Calculations on Ga<sub>2</sub>As<sub>2</sub>Te<sub>5</sub> in C2/m with r2SCAN+rVV10 yield a ΔE<sub>f</sub> of -0.1 eV per atom.

With r2SCAN+rVV10, we obtain for Ta<sub>2</sub>Be<sub>3</sub>Zn in R-3m a ΔE<sub>f</sub> of -0.2 eV per atom.

Calculations on Tb<sub>4</sub>N<sub>3</sub> in I4/mmm with r²SCAN yield a ΔE<sub>f</sub> of -1.6 eV per atom.

With r²SCAN, we obtain for yttrium carbodiimide in R-3c a ΔE<sub>f</sub> of -0.9 eV per atom.

Calculations on Ge<sub>2</sub>Te<sub>3</sub> in C2 with r2SCAN+D4 yield a ΔE<sub>f</sub> of 0.0 eV per atom.

With r2SCAN+rVV10, we obtain for YbMg<sub>2</sub>Bi<sub>2</sub> in P-3m1 a ΔE<sub>f</sub> of -0.6 eV per atom.

Measurements on CaGeO3 (P-1) find a formation enthalpy of -1285.3 kJ/mol (triclinic, 298 K). Calculations on wollastonite-type calcium metagermanate with r²SCAN yield a ΔE<sub>f</sub> of -2.5 eV per atom.

Calculations on perovskite LaPdO3 with r2SCAN+rVV10 yield a ΔE<sub>f</sub> of -2.2 eV per atom.

With r²SCAN, we obtain for PrRh3B in Pm-3m a ΔE<sub>f</sub> of -0.7 eV per atom.

Calculations on Ti5Ga3O in P63/mcm with GGA-PBEsol yield a ΔE<sub>f</sub> of -1.0 eV per atom.

Calculations on TiMo in Cmmm with revTPSS yield a ΔE<sub>f</sub> of -0.1 eV per atom.

With r²SCAN, we obtain for InNb<sub>3</sub>O<sub>9</sub> in Pmc2<sub>1</sub> a ΔE<sub>f</sub> of -2.6 eV per atom.

Calculations on Mg<sub>7</sub>Ag<sub>2</sub> in C2/m with r²SCAN yield a ΔE<sub>f</sub> of -0.1 eV per atom.

With r²SCAN, we obtain for PaC in Fm-3m a ΔE<sub>f</sub> of -0.6 eV per atom.

With r2SCAN+rVV10, we obtain for LiY<sub>3</sub>Te<sub>4</sub> in R-3m a ΔE<sub>f</sub> of -1.5 eV per atom.

Calculations on HfZr<sub>2</sub>N<sub>4</sub> in Pnma with r²SCAN yield a ΔE<sub>f</sub> of -1.8 eV per atom.

With r2SCAN+rVV10, we obtain for Sc<sub>3</sub>NiSn<sub>2</sub> in Pnma a ΔE<sub>f</sub> of -0.7 eV per atom.

Calculations on Ta2Cr3Al in R-3m with r²SCAN yield a ΔE<sub>f</sub> of -0.1 eV per atom.

Calculations on Co3Pt7 in C2/m with r²SCAN yield a ΔE<sub>f</sub> of -0.1 eV per atom.

Calculations on CoNiAs<sub>2</sub> in P-3m1 with r²SCAN yield a ΔE<sub>f</sub> of -0.2 eV per atom.

Calculations on Co3InSn2 in P6/mmm with GGA-PBEsol yield a ΔE<sub>f</sub> of -0.1 eV per atom.

Experiment gives CaF2 (Fm-3m) a formation enthalpy of -290.3 kcal/mol. With r²SCAN, we obtain for cubic calcium fluoride a ΔE<sub>f</sub> of -4.2 eV per atom.

Calculations on SrMgH<sub>4</sub> in Cmc2<sub>1</sub> with r²SCAN yield a ΔE<sub>f</sub> of -0.5 eV per atom.

As measured, Mg3(PO4)2 (P21/c) has a formation enthalpy of -3780.7 kJ/mol (farringtonite, 298 K). Calculations on farringtonite Mg3(PO4)2 in P21/c with HSE yield a ΔE<sub>f</sub> of -2.8 eV per atom.

Calculations on YSc<sub>2</sub>Zn in Pnma with r²SCAN yield a ΔE<sub>f</sub> of -0.2 eV per atom.

With r²SCAN, we obtain for Li<sub>5</sub>NbO<sub>5</sub> in C2/m a ΔE<sub>f</sub> of -2.4 eV per atom.

Calculations on Cu<sub>2</sub>Al<sub>2</sub>TeSe<sub>3</sub> in C2 with HSE yield a ΔE<sub>f</sub> of -0.7 eV per atom.

When CoSi (P213) is measured, the formation enthalpy is -24 kcal/mol (FeSi type). With r²SCAN, we obtain for B20 cobalt monosilicide in P2<sub>1</sub>3 a ΔE<sub>f</sub> of -0.5 eV per atom.

In experiments on Ga2Te3 (α, F-43m), the formation enthalpy is -239 kJ/mol. With r2SCANh, we obtain for digallium tritelluride in Cc a ΔE<sub>f</sub> of -0.4 eV per atom.

Calculations on BaInGeF in P3m1 with HSE yield a ΔE<sub>f</sub> of -1.6 eV per atom.

With r2SCAN+rVV10, we obtain for Tl<sub>2</sub>Sb<sub>3</sub>Te<sub>6</sub> in C2/m a ΔE<sub>f</sub> of -0.2 eV per atom.

Calculations on HfTa<sub>2</sub>Se<sub>6</sub> in C2/m with r²SCAN yield a ΔE<sub>f</sub> of -1.1 eV per atom.